First-principles data

[r2SCAN meta-GGA] Cu₄Ag₂PdIn₃Sn₂ [Pm], uniaxially strained by +3% along [001], zero transverse strain (remark: doubtful): strain energy = 4.969 meV atom⁻¹
[r2SCAN meta-GGA] Sn₅STe₄ [R-3m], biaxial ε_∥ = +1%, (10-10) plane: strain energy = 1.434 meV atom⁻¹, mean biaxial stress (tension positive) = 0.767 GPa